{"formula": "Ca3Au4Ga4", "sg": "#71", "xc": "DFT-r2SCAN", "calculated band gap [eV]": 0.00}